DFT results

AgIn2 (Fm-3m), N_i^{0}, 24-site supercell
functional: HSE06
density of states within about 0.4 eV of the Fermi level: 0.326 states/eV per atom